DFT results

silicon-rich a-SiN:H ([H] = 13 at.%, cell composition Si<sub>52</sub>N<sub>56</sub>H<sub>16</sub>), one Ar atom, min.-energy site, 1 cell, d(center–nearest atom) = 2.57 Å in pristine glass, min. contact d(Ar···H) = 2.66 Å; r2SCAN+rVV10 (remark: not checked against measurements; the glass is a bond-switching model); insertion energy (from the gas phase, negative when bound): -0.20 eV; ΔZPE of dissolution: 0.02 eV